{"compound": "As4S3Te3", "space_group": "P2/m", "method": "PBE+D3(BJ)", "avg. NN distance at the As site (6 neighbors) [angstrom]": 2.748}